Simulation summary

crystal; space group; system; method; remark; result
β-Si3N4(0001) with surface densities of 6.0 nm⁻² for NH2 and 6.0 nm⁻² for NH; -; "band of the C-O stretch of CO bonded to Ru (the lower in wavenumber of 2 such; one mode per cell) at the reacting site after the step Ru(chd)(CO)3 → Ru(chd)(CO)2* + CO (chd = 1,3-cyclohexadiene), 1.5 nm² supercell"; rev-vdW-DF2; the product may have lower forms; mean length of the stretching bonds 1.172 Å
(2×1)-reconstructed Si(100) surface with each dimer atom capped by a single H; -; "band of the Si-B stretch of BH bonded to B and Si (mixed with the motion of the slab's own bonds; one mode per cell) at the reacting site after the step Si-H* + B2H6 → Si-B2H5* + H2, 1.2 nm² supercell"; rev-vdW-DF2; the product may have lower forms; mean length of the stretching bonds 2.021 Å
shorted metal-ferroelectric-metal structure of Pca2_1 HfO2(111) with Ru(0001) as top and bottom electrodes; -; abrupt-interface single-domain slab with 10 cation planes, film lattice imposed in plane on hcp Ru, zero of polarization at cubic fluorite; r²SCAN+rVV10; not checked against measurements; "lower principal strain of the electrode to fit the film (positive if tensile) -0.5 %; higher principal strain of the electrode to fit the film (positive if tensile) 2.1 %"
clean Cu(111) surface; -; "surface Cu atom (bonded to 9 Cu, and to Ru of the adsorbate; level with the adsorbate-free surface's top heavy atom) beside intact adsorbed RuCpEt(CO)2, coverage 1.14 × 10¹⁴ cm⁻²"; r²SCAN on r²SCAN+rVV10 geometries; -; "Bader charge of Cu (ground state) 0.00 e; Bader charge of Cu (with the core hole, counting its charge) 0.50 e"
hexagonal gallium mononitride; -; sulfur substitutional on nitrogen adjacent to a nitrogen vacancy defect, lowest formation energy configuration for each q; DD-r²SCAN; not checked against measurements; "relaxation volume (charge +1, Fermi level at the valence band top) 10.8 Å³; relaxation volume (charge +1, Fermi level at the conduction band bottom) 16.9 Å³; slope of the formation energy with tensile biaxial strain in the (001) plane (charge +1, Fermi level at the valence band top) -217 meV/%; slope of the formation energy with tensile strain under uniaxial stress along [100] (charge +1, Fermi level at the valence band top, minimum over orientations) -118 meV/%; slope of the formation energy with tensile strain under uniaxial stress along [100] (charge +1, Fermi level at the valence band top, maximum over orientations) -20 meV/%"
a-HfO2/ML-MoS2; -; "Mo atom (bonded to 5 S at 2.35 to 2.40 Å; 2.4 Å from the defect's centre; 3.0 Å into the monolayer MoS2 from the other interface) at an S vacancy (charge -1; spin moment 1 μB; 1.5 Å into the monolayer MoS2 from the interface) in a stack"; PBEsol ΔSCF on HSE06+D3(BJ) geometries; "atoms' shifts narrowly missed their lab check; one small model of the interface; the mean of any spin-split line"; core-level Mo 3d binding-energy shift (relative to the mean line inside the monolayer MoS2 without the defect) -0.82 eV
vacancy-compensated Ca-doped Pca2₁ Hf0.75Zr0.25O2, Ca on 6.25% of cation sites and vacancies on 3.12% of O sites; -; fully relaxed at zero stress, one Hf23Zr7Ca2O62 special quasirandom structure, uniform switching path that exchanges the polar and spacer layers; DFT (PBEsol); "the same calculation in r2SCAN+rVV10 missed its lab check; real films switch at far lower fields"; "intrinsic coercive field from the path's steepest slope (forward) 9.4 MV/cm; intrinsic coercive field from the path's steepest slope (backward) 4.3 MV/cm"
CH3CH(CH3)OH* → CH3CH(CH2)OH* + H* over Mo(110) carrying 1.1 PhMe/nm²; -; 1.75 nm² surface supercell; r²SCAN+rVV10//rev-vdW-DF2; the same calculation in rev-vdW-DF2 missed its lab check on clean surfaces' barriers; activation barrier from the adsorbed reactant 0.78 eV
Ru2Al3; I4/mmm; Ir migration by the vacancy mechanism, on Al's site, paired with a vacancy of Al, rich limits set by the pure elements or spontaneous vacancies, ignoring other compounds; RPBE on r²SCAN geometries; "the same calculation in r2SCAN missed its lab check; an upper bound; diffusion in real samples may be far faster"; "activation energy of diffusion with equilibrium vacancies (Ru-rich) 2.31 eV; activation energy of diffusion with equilibrium vacancies (Al-rich) 3.44 eV"
PbF2(111) in the β phase; -; reaction Pb* + F* + HBr(g) → PbBr* + HF(g) at a top Pb atom (originally bonded to 7 F), surface unit cell of 1.35 nm²; HSE06-D3(BJ)//r²SCAN+rVV10; "not checked against measurements; may include a rearrangement of the surface"; reaction energy of the ligand's uptake -0.52 eV
an O vacancy near the interface of La-doped HfO2/SiO2 on Si(001); -; 1.8 Å into the amorphous HfO2 from interface 2, the first interface of SiO2 with HfO2, total charge 0, reaction: among the atoms of the O vacancy + H2, a step that breaks La-H, Hf-H and Hf-H and forms La-H, Hf-H and Hf-H; HISS; "one path at one site in one model; not checked against measurements"; reaction energy (final less initial state) 0.00 eV
wurtzite-structure AlN containing 16.7 at.% zinc and 16.7 at.% silicon relative to total cations; -; (0001) layer under equibiaxial strain of +1%, one Al32Zn8Si8N48 special quasi-random cell, domain-wall-free polarity inversion through the h-BN-like layered structure; DFT (PBEsol); "the same calculation in r2SCAN+rVV10 missed its lab check; real films switch at far lower fields"; "intrinsic coercive field from the path's steepest slope (forward) 35.0 MV/cm; intrinsic coercive field from the path's steepest slope (backward) 35.0 MV/cm"
transition state for the gas-phase protolysis reaction GaH2(C2H5) + H2 → GaH3 + C2H6; -; along the singlet reaction coordinate; ωB97X-D3(BJ); -; "H-C distance (forming bond) 1.51 Å; H-C Mayer bond order (forming bond) 0.28"
the reactant complex of the gas-phase protolysis Sn(CH3)2(OH)2 + H2O → Sn(CH3)(OH)3 + CH4; -; singlet; PBE0-D3(BJ)//ωB97X-D3(BJ); not checked against measurements; enthalpy at 298 K relative to the separated reactants -33.2 kJ/mol
ordered Hf0.5Zr0.5O2; Pc; yttrium substitutional on zirconium adjacent to the hydrogen interstitial, defect with net charge -2 in the polar orthorhombic polymorph, (001) planes occupied alternately by hafnium and zirconium; DFT (r2SCAN); such values missed their lab check; "initial-state O 1s binding-energy shift from the perfect crystal (one atom 3.1 Å from the defect's centre, the higher in value of 2 sorts there) -0.16 eV; initial-state O 1s binding-energy shift from the perfect crystal (one atom 3.2 Å from the defect's centre) -0.53 eV; initial-state O 1s binding-energy shift from the perfect crystal (one atom 3.3 Å from the defect's centre) -0.44 eV; initial-state O 1s binding-energy shift from the perfect crystal (one atom 3.4 Å from the defect's centre, the 3rd highest in value of 3 sorts there) -0.55 eV; initial-state O 1s binding-energy shift from the perfect crystal (one atom 3.4 Å from the defect's centre, the 2nd highest in value of 3 sorts there) -0.38 eV; initial-state O 1s binding-energy shift from the perfect crystal (one atom 3.4 Å from the defect's centre, the highest in value of 3 sorts there) -0.10 eV"
Si4O5N2 layer on the (001) surface of silicon; -; "O atom (bonded to 3 Si at 1.73 to 1.84 Å; 4.6 Å from the defect's centre; 0.7 Å into the amorphous Si4O5N2 from the interface) at an O vacancy (charge +1; spin moment 1 μB; 4.7 Å into the amorphous Si4O5N2 from the interface) in a stack"; PBEsol ΔSCF on HSE06 geometries; "atoms' shifts narrowly missed their lab check; one small model of the interface; the mean of any spin-split line; atoms move off their sites; a bond of the stack has broken"; core-level O 1s binding-energy shift (relative to the mean line inside the amorphous Si4O5N2 without the defect) 1.44 eV